Relaxed structures from a DFT study of the etch step (*N)2(*NH)SiF + HF(g) → (*N)2SiF2···*NH2 (HF adding across the Si-N back bond (to *NH)) on β-Si3N4(0001) with 6.0 OH and 6.0 NH per nm²

They can include metastable forms, forms that only their symmetry keeps from distorting, and reference structures, such as a clean host or a free molecule. Many lattices were held, and may come from another functional. Learned potentials proposed many of the starting structures, and made any amorphous part.

A slab (2 F, 36 H, 60 N, 8 O and 45 Si atoms), relaxed in r2SCAN+rVV10 with the first 60 atoms held:
151
Lattice="13.1581 0 0 -6.5791 11.3953 0 0 0 25" pbc="T T F"
H 10.907 0.976 6
H 6.859 1.361 6
H 1.971 1.461 6
H 4.328 4.775 6
H 0.28 5.159 6
H 8.55 5.26 6
H -2.251 8.573 6
H 6.859 8.958 6
H 1.971 9.058 6
H 4.546 1.866 6.36
H -0.657 2.727 6.36
H 9.269 3.005 6.359
H -2.033 5.664 6.36
H 5.922 6.525 6.36
H 2.689 6.803 6.359
H 4.546 9.463 6.36
H -0.657 10.323 6.36
H -3.89 10.602 6.359
N 8.772 0 7.197
Si 10.487 0.212 7.197
Si 7.731 1.379 7.197
Si 1.52 2.207 7.197
N -0.203 2.392 7.197
N 4.609 2.426 7.197
N 8.752 2.779 7.197
N 2.193 3.798 7.197
Si 3.908 4.011 7.197
Si 1.152 5.177 7.197
Si 8.099 6.006 7.197
N -1.97 6.225 7.197
N 6.376 6.191 7.197
N 2.173 6.577 7.197
N -4.386 7.597 7.197
Si -2.672 7.809 7.197
Si 7.731 8.975 7.197
Si 1.52 9.804 7.197
N -0.203 9.989 7.197
N 4.609 10.023 7.197
N -4.406 10.375 7.197
N 4.386 0 8.649
N 10.985 1.02 8.649
N 1.97 1.372 8.649
N 6.783 1.406 8.649
Si 5.059 1.591 8.649
Si -1.152 2.42 8.649
Si 9.251 3.586 8.649
N -2.193 3.799 8.649
N 4.406 4.818 8.649
N 0.203 5.205 8.649
N 8.549 5.171 8.649
Si -1.52 5.389 8.649
Si 5.427 6.218 8.649
Si 2.672 7.384 8.649
N 4.386 7.597 8.649
N -2.173 8.617 8.649
N 1.97 8.969 8.649
N 6.782 9.003 8.649
Si 5.059 9.188 8.649
Si -1.152 10.017 8.649
Si -3.908 11.183 8.649
Si 10.492 0.199 10.096
Si 7.741 1.386 10.1
Si 1.507 2.214 10.093
N -0.219 2.4 10.101
N 4.616 2.413 10.098
N 8.765 2.79 10.103
N 2.193 3.803 10.122
Si 3.913 3.998 10.092
Si 1.158 5.193 10.099
Si 8.087 6.007 10.099
N -1.967 6.203 10.1
N 6.36 6.197 10.097
N 2.184 6.592 10.1
N -4.384 7.594 10.116
Si -2.664 7.795 10.1
Si 7.741 8.984 10.096
Si 1.502 9.808 10.096
N -0.223 9.992 10.1
N 4.616 10.008 10.098
N -4.4 10.391 10.101
N 2.195 11.394 10.111
N 10.998 0.996 11.545
N 1.964 1.391 11.542
N 6.801 1.41 11.548
N 4.405 4.812 11.54
Si 5.41 6.22 11.549
N 1.939 8.975 11.546
N 6.795 8.996 11.54
Si 5.083 1.579 11.556
Si -1.161 2.403 11.567
Si 9.235 3.599 11.574
N 0.217 5.227 11.552
N 8.509 5.169 11.553
Si -1.509 5.385 11.568
Si 2.661 7.411 11.56
N -2.165 8.588 11.55
Si 5.082 9.19 11.56
Si -1.169 9.999 11.566
Si -3.915 11.2 11.567
N 10.962 3.793 11.676
N 4.38 7.605 11.658
N -2.194 11.392 11.65
N 4.555 2.455 12.922
N -4.447 10.343 12.94
Si 10.468 0.222 13.008
Si 7.716 1.353 13.027
Si 1.553 2.235 12.983
N -0.148 2.414 12.972
N 8.733 2.737 12.985
Si 3.893 4.011 12.985
Si 1.146 5.171 13.018
Si 8.105 6.015 13.019
N -2.025 6.245 12.967
N 6.386 6.222 12.983
N 2.176 6.539 12.966
Si -2.702 7.828 13.021
Si 7.729 8.964 13.011
Si 1.534 9.82 13.01
N -0.169 10.012 12.968
N 4.575 10.048 12.964
N 8.775 0 13.111
N 8.758 7.593 13.13
N 2.198 3.817 13.158
H 9.505 2.645 13.648
H -0.459 3.122 13.639
H -2.487 5.624 13.633
H 6.133 7.008 13.59
H 4.125 9.426 13.637
H -0.489 10.703 13.649
H 2.927 6.489 13.653
H 4.467 1.882 13.755
H -3.913 10.537 13.782
H 5.316 5.313 13.999
H -0.567 5.76 14.249
O 10.911 1.095 14.316
O 6.751 1.23 14.326
F 2.039 1.402 14.252
H 11.842 1.368 14.279
H 8.412 4.246 14.28
O 4.479 4.847 14.292
O 0.17 5.129 14.324
O 8.62 5.193 14.329
H 1.829 8.064 14.293
O -2.238 8.662 14.339
O 6.748 8.889 14.316
H -1.32 8.97 14.278
O 2.065 9.004 14.322
H 6.055 9.568 14.292
H 6.405 2.006 14.806
H 5.153 3.866 15.306
F 5.673 3.204 15.784
